HSE06 gives the complex formed by substitutional lithium on the aluminum site and an interstitial hydrogen atom in w-AlN (charge state +1, S = 1, approximately Cs symmetry) (remark: the ground state is unsure) a net spin on all the Al atoms of 0.00 electrons, a net spin on all the H atoms of 0.01 electrons, a net spin on all the Li atoms of 0.09 electrons and a net spin on all the N atoms of 1.90 electrons.

r2SCAN ΔSCF predicts that the complex formed by substitutional aluminum on the zirconium site and substitutional lanthanum on the hafnium site in ordered Hf$_{0.5}$Zr$_{0.5}$O$_2$ (Pc) (polar orthorhombic phase, Hf and Zr in alternate (001) planes, charge -2, atom: O with 1 Al at 1.81 Å, 1 Zr at 2.06 Å and 1 La at 2.41 Å, 1.8 Å from the defect) (remark: such values missed their lab check) has a core-level O 1s binding-energy shift (relative to the same site in the perfect crystal) of -0.66 eV, a core-level O 1s binding-energy shift (relative to the mean over O's sites in the perfect crystal) of -0.88 eV, an initial-state part of the O 1s shift (relative to the same site in the perfect crystal) of -0.81 eV and a final-state (screening) part of the O 1s shift (relative to the same site in the perfect crystal) of 0.15 eV.